Computed values

Compound  Space group  System  Theory  Remark  Formation enthalpy [eV]
Cs3NbO8  I-42m, #121  neutral Cs-site vacancy (12-fold site), 48-atom supercell, referenced to the pure elements  r2SCAN+D3(BJ)  doubtful: it includes the strain energy of another functional's geometry  4.5
hexagonal LaCl3  -  neutral Cl-site vacancy, 24-atom simulation cell, La-rich chemical potentials  DFT-PBE  -  0.4
zinc-blende InAs  F-43m  neutral As-on-In antisite, 32-atom cell, As-rich  DFT-PBEsol  -  1.3
Nb2CAs MAX phase  -  neutral As-site vacancy, 32-atom supercell, referenced to the pure elements  DFT-PBEsol  -  2.4
Sb2SSeTe  R3m, #160  neutral Se-site vacancy, 35-atom supercell, referenced to the pure elements  PET-OMat-S+D3(BJ) (machine-learned potential)  -  1.7
Sr2Co2O5  P4/mmm  neutral Sr vacancy, 36-atom cell, from the pure elements  DFT-PBE  -  6.0
CdZnO2  P3m1  neutral Cd vacancy, 36-atom cell, from the pure elements  MACE-MPA-0 (machine-learned potential)  -  3.9
HfTiZr2Si4O16  C2, #5  neutral O-site vacancy (site 3 of 8), 24-atom supercell, referenced to the pure elements  DFT-PBE  -  5.4
In5AlSb6  Pmm2, #25  neutral In-on-Sb antisite defect (site 3 of 4), 24-atom supercell, referenced to the pure elements  r2SCAN+rVV10  doubtful: it includes the strain energy of another functional's geometry  1.5
ScPb2TaO6  Amm2, #38  neutral Pb-site vacancy, 30-atom supercell, referenced to the pure elements  AM05  doubtful: it includes the strain energy of another functional's geometry  3.8
Pt2AgZn  Pmmm, #47  neutral Pt-on-Zn antisite defect, biaxially strained by +1% in the (100) plane (tetragonal {100}), cell of 32 atoms, relative to the elemental phases  DFT-r2SCAN  doubtful: it includes the strain energy of another functional's geometry  1.2
In3Al3P5As  P3m1, #156  neutral In-on-Al antisite defect (site 3 of 3), 36-atom supercell, referenced to the pure elements  SevenNet-l3i5 (machine-learned potential)  -  0.6
AlSb  F-43m, #216  neutral Sb-on-Al antisite defect, 32-atom simulation cell, Sb-rich chemical potentials  SevenNet-l3i5 (machine-learned potential)  -  1.1
TiWAl6  P4/mmm, #123  neutral W-site vacancy, 32-atom supercell, referenced to the pure elements  DFT-PBE  -  0.5
PbMg2S3O12  P63/m, #176  neutral Mg-site vacancy, 36-atom supercell, referenced to the pure elements  SCAN  doubtful: it includes the strain energy of another functional's geometry  9.2
O3-type NaCrS2  R-3m  neutral S vacancy, 28-atom cell, from the pure elements  DFT-PBEsol  -  3.3
Hf2ZrTiO8  Pm, #6  neutral O-site vacancy (next to 1 Hf and 2 Zr), 24-atom supercell, referenced to the pure elements  SevenNet-l3i5+D3(BJ) (machine-learned potential)  -  5.9
SnSSe  P21/m, #11  neutral Se interstitial, 24-atom supercell under +1.6% (100) biaxial strain ({0001} of the parent hexagonal lattice), pure-element chemical potentials  SevenNet-0+D3(BJ) (machine-learned potential)  -  0.8
ScInAlN3  P3m1, #156  neutral N-site vacancy (next to 3 In and 3 Sc), referenced to the elemental phases, 24 atoms per supercell, biaxial ε_∥ = -1.5% in (0001)  DFT-PBEsol  -  2.7
rock-salt TaC  Fm-3m  neutral Ta vacancy, 32-atom cell, Ta-rich  PW91  doubtful: it includes the strain energy of another functional's geometry  4.0
Al4N3P  P3m1, #156  neutral Al-site vacancy (site 4 of 4), 32-atom supercell, referenced to the pure elements  DFT-PBE  doubtful: it includes the strain energy of another functional's geometry  3.6
Li7Sn2  Cmmm  neutral Sn-on-Li antisite (site 1 of 6), 36-atom cell, Li-rich  DFT-PBEsol  -  2.7
In2SeS  P1  neutral Se vacancy (site 2 of 4), 32-atom cell, from the pure elements  PBE+D3(BJ)  -  2.2
NiAsP  Pca21, #29  neutral Ni-site vacancy, 24-atom supercell, referenced to the pure elements  DFT-PBE  doubtful: it includes the strain energy of another functional's geometry  3.2